First-principles data

Compound	Symmetry	Case	Theory	Remark	Result
(001) face of silicon (2×1 structure, rest of the surface covered with H)	-	band of the antisymmetric deformation of SiH3 bonded to Si (2 modes per cell) at the reacting site after the step Si2H6(g) → Si2H5* + H* (at the two atoms of one dimer (bare Si and bare Ge)), A_cell = 2.4 nm²	rev-vdW-DF2	the product may have lower forms	intensity-weighted average harmonic wavenumber 905 1/cm
α-cristobalite SiO2(101) with 4.9 single silanols per nm²	-	band of the Si-O stretch of OH bonded to Si (mixed with the bend of OH bonded to Si; motion of the slab's own bonds; 4 modes per cell) at the reacting site before the step O-H* + Hf(NEtMe)4 → O-Hf(NEtMe)3* + HNEtMe, 1.6 nm² cell	GGA-PBEsol	such values missed their lab check in r2SCAN+rVV10	intensity-weighted average harmonic wavenumber 905 1/cm
β-Si3N4(0001) with 6.0 NH2/nm² and 6.0 NH/nm²	-	band of the O-C stretch of CH3 bonded to O (one mode per cell) at the reacting site after the step N-H* + Hf(MeCp)2Me(OMe) → N-Hf(MeCp)2(OMe)* + CH4, A_cell = 1.5 nm²	rev-vdW-DF2	such values missed their lab check in r2SCAN+rVV10; the product may have lower forms	harmonic normal-mode frequency 1111 1/cm
gaseous XeF3⁺	-	singlet, cation of: xenon trifluoride	ωB97X-D3(BJ)	-	harmonic wave number ν̃ of vibration 1 of 6 in order of increasing energy 214 1/cm; harmonic wave number ν̃ of vibration 2 of 6 in order of increasing energy 231 1/cm; harmonic wave number ν̃ of vibration 3 of 6 in order of increasing energy 344 1/cm; harmonic wave number ν̃ of vibration 4 of 6 in order of increasing energy 644 1/cm; harmonic wave number ν̃ of vibration 5 of 6 in order of increasing energy 699 1/cm; harmonic wave number ν̃ of vibration 6 of 6 in order of increasing energy 707 1/cm
4H-SiC	P6_3mc	O interstitial complexed with a N interstitial (O_i–N_i), 4H polytype, charge +1, Cs symmetry, local vibrational mode: the 2nd highest of 5 found about its light atoms	PBEsol at r2SCAN's lattice	-	mode frequency (harmonic) 1099 1/cm